Simulation summary

According to r²SCAN+rVV10, Hf6NO (P-31c) (remark: doubtful: it includes the strain energy of another functional's geometry) has a formation energy of -1.29 eV/atom.

According to HSE, SrCo2Sb2 (I4/mmm) has a calculated band gap of 0.00 eV.

At the HSE level, Sc3SnCN (P-3m1) shows a density of states within about 0.4 eV of the Fermi level of 0.289 states/eV per atom.

According to r²SCAN, NbWMo2 (Fm-3m) has a lattice constant a of 6.372 Å.

According to PBE0, a substitutional Pb impurity at the Tl site in Na2YTlBr6 (R3) (1 of 4 replaced) has a calculated widest gap near the Fermi level of 2.868 eV, a calculated gap between filled and empty levels of 2.520 eV, a net spin moment of the cell of 1 μB and a largest spin moment on one atom of 0.340 μB.

At the HISS level, CsCaHCl2 (P4/mmm) shows an elastic constant C44 of 15.88 GPa, a Poisson's ratio (Hill average) of 0.244, a longitudinal speed of sound in a polycrystal of 4.052 km/s, a transverse speed of sound in a polycrystal of 2.358 km/s and an elastic Debye temperature of 258.5 K.

According to GGA-PBEsol, HfNi6Ge6 (P6/mmm) has a formation energy of -0.42 eV/atom.

At the GGA-PBEsol level, a neutral Mg-on-Ir antisite in MgIrO4 (P21/c) (24-atom cell, from the pure elements) shows a formation energy of 0.20 eV.

At the PET-OMAD-S (machine-learned potential) level, a substitutional Pt impurity at the Si site in hexagonal pentatitanium trisilicide (1 of 12 replaced) shows a substitution energy of 0.63 eV.

According to HSE, a neutral native In interstitial in In8P5As3 (P3m1) (48 atoms/cell) has a calculated widest gap near the Fermi level of 0.455 eV and a calculated gap between filled and empty levels of 0.000 eV.

At the HSE level, a substitutional Ga impurity at the Si site (site 2 of 2) in LaThPt4Si4 (C2/m) (1 of 12 replaced) shows a density of states within about 0.4 eV of the Fermi level of 0.369 states/eV per atom.

At the rev-vdW-DF2 level, a neutral Sn vacancy defect (site 1 of 2) in HfZrSn2S8 (I-4m2) (24-atom host supercell, chemical potentials taken from the elemental phases) (remark: doubtful: it includes the strain energy of another functional's geometry) shows a formation energy of 3.27 eV.

According to GAM, the RhCu5 (010) surface (C2/m) (5.4 Å thick film) has a work function of 4.47 eV.

According to HLE16, a substitutional Pb impurity at the Al site (site 1 of 5) in InAl5AsSb5 (P3m1) (1 of 20 replaced) (remark: doubtful: the moment doesn't fit the electron count, so bands are partly filled on this k-mesh) has a net spin moment of the cell of 0.558 μB and a largest spin moment on one atom of 0.064 μB.

According to DFT-LDA, Mg3YZn3 (P6_3/m) has a density of states within about 0.4 eV of the Fermi level of 0.386 states/eV per atom.

At the PBEsol+DMFT level, a neutral F vacancy defect (site 1 of 3) in AgCu4F8 (C2/m) (26 atoms/cell) shows a largest lasting moment of a d shell in the paramagnet of 0.977 μB and a largest instantaneous moment of a d shell of 0.991 μB.

According to r²SCAN, TiTaPt2AlCu3 (Pmm2) has a calculated band gap of 0.00 eV.

At the PET-MAD-S 1.6 (machine-learned potential) level, the Rh3In (100) surface (Pmmn) (9.0 Å thick film) shows a surface energy of 1.64 J/m2.

At the GGA-PBEsol level, a substitutional Sb impurity at the Ge site in YTaGe (P4/nmm) (1 of 8 replaced) shows a density of states within about 0.4 eV of the Fermi level of 0.743 states/eV per atom.

At the r²SCAN level, the RbLiCl2 (100) surface (Cmcm) (10.2 Å thick film) shows a surface energy of 0.28 J/m2.

At the HSE level, MnFe6Ga (P-6m2) (remark: doubtful) shows a volume of 13.5 Å³/atom.

At the r²SCAN level, a neutral Pd-on-Ge antisite defect (site 2 of 3) in Y2Pd3RhGe4 (P-4m2) (40 atoms/cell) shows a density of states within about 0.4 eV of the Fermi level of 0.478 states/eV per atom.

At the HSE level, a substitutional Cl impurity at the S site in Mg2CuInS4 (I-42m) (1 of 16 replaced) (remark: doubtful: a missing or small moment may come from starting with too little spin, or none) shows a calculated widest gap near the Fermi level of 1.526 eV and a calculated gap between filled and empty levels of 0.000 eV.

At the mBEEF level, the AlBiS2 (11-20) surface (R-3m) (5.2 Å thick film) shows a density of states within about 0.2 eV of the Fermi level of 0.058 states/eV per atom.